Compound & Case & Method & Remark & Arrhenius activation energy of molecular desorption (250 °C) [eV] & Log10 of the prefactor of molecular desorption in s⁻¹ (250 °C) & Log10 of the rate constant of molecular desorption in s⁻¹ (150 °C) & Log10 of the rate constant of molecular desorption in s⁻¹ (250 °C) \\
\hline
OH-terminated amorphous SiO$_{2}$ (4.1 OH nm⁻²) & (cyclopentadienyl)tris(dimethylamido)hafnium adsorbed on a full inhibitor layer of butyl(dimethylamino)dimethylsilane (bound by SiMe2(nBu)(NMe2) + H* → SiC6H15* + C2H7N; 2.1 per nm²), supercell area of 1.45 nm² & transition-state theory on r2SCAN+rVV10 & not checked against measurements; one patch of a glass that a learned potential made; the slab has a lower form; with estimated vibrations & 0.65 & 19.1 & 11.4 & 12.9 \\